Computed values

r²SCAN+rVV10 run on KAgThS3 (space group Cmcm) finished: nearest-neighbour Ag–S distance = 2.49 Å, nearest-neighbour Th–S distance = 2.81 Å, nearest-neighbour K–S distance = 3.18 Å
r2SCAN meta-GGA run on RbCuO2 (space group Cmcm) finished: B/G = 2.35, longitudinal wave velocity = 3.91 km s⁻¹, speed of sound (transverse waves) = 2.04 km s⁻¹, average sound speed v_avg = 2.28 km s⁻¹, ΘD = 253 K, amorphous limit of the lattice thermal conductivity = 0.62 W/m·K
r2SCAN meta-GGA run on LiAlAs2O7 (space group C2) finished: magnitude of CQ(Al) = 1.99 MHz, highest nuclear quadrupole resonance frequency of aluminum = 0.595 MHz, Vzz at the As nucleus = 12.0 ×10²¹ V/m², EFG asymmetry parameter η at the As site = 0.15, magnitude of CQ(As) = 90.0 MHz, highest nuclear quadrupole resonance frequency of arsenic = 45.2 MHz
r²SCAN+U+rVV10 run on K2PbMnCl6 (space group C2/m) finished: nearest-neighbour Mn–Cl distance = 2.53 Å, nearest-neighbour Pb–Cl distance = 2.85 Å, nearest-neighbour K–Cl distance = 3.09 Å
r²SCAN shifted to the HSE06 gap run on Cs2PuF6 (space group P-3m1) finished: no(589 nm) = 1.54, refractive index nc at 589 nm = 1.51
r2SCAN meta-GGA run on CoRuAlGe (space group F-43m) finished: elastic constant C11 = 285 GPa, elastic constant C12 = 163 GPa, elastic constant C44 = 86.3 GPa
r2SCAN meta-GGA run on La2Fe2Ga2C (space group C2/m) finished: average volume of lanthanum atoms by Bader partitioning = 22.5 Å³, average volume of iron atoms by Bader partitioning = 15.4 Å³, average volume of gallium atoms by Bader partitioning = 22.5 Å³, average volume of carbon atoms by Bader partitioning = 14.4 Å³
r²SCAN+U run on Rb3PuBr6 (space group P2_1/c) finished: rubidium 4p occupation number per atom = 6.0, band center ε_4p − E_VBM of occupied Rb states = -10.07 eV, plutonium 6d occupation number per atom = 1.9, plutonium 5f occupation number per atom = 5.2, band center ε_5f − E_VBM of occupied Pu states = -0.56 eV, bromine 4p occupation number per atom = 5.5
r²SCAN+U+rVV10 run on CsKFe2Br8 (space group P-1) finished: effective electron mass in the a direction = 15 m_0
r2SCAN meta-GGA run on SmCuSb2 (space group P4/nmm) finished: average imaginary part of the interband relative permittivity (800–2500 nm) = 17
r²SCAN+rVV10 run on Ta2NiSe5 (space group Cmcm) finished: interband ε2 at 3 eV = 9.4, interband ε2 at 5 eV = 9.4
r²SCAN+U run on Ba3ScU2O9 (space group Cm) finished: onset of opposite-spin states below the top of the valence band = 2.68 eV, spin splitting between the conduction band edges = 0.21 eV
r²SCAN+rVV10 run on RbInOSe (space group Pmc2_1) finished: calculated VBM–CBM gap = 1.87 eV
r²SCAN+rVV10 run on Ba2Sn2Sb2As (space group C2/m) finished: formation energy per atom = -0.73 eV/atom
r²SCAN+U run on Co3TeO8 (space group P6_3mc) finished: effective DOS Nv (T = 300 K) = 5.2e+20 per cm³, separation of the two highest valence bands in the VBM spin channel = 0.00 eV, energy distance to the opposite-spin VBM = 0.28 eV
r2SCAN meta-GGA run on Cr4Rh4Pt5 (space group I4/m) finished: Bader partial charge averaged over Cr sites = 1.03 e, Bader partial charge averaged over Rh sites = -0.26 e, Bader partial charge averaged over Pt sites = -0.61 e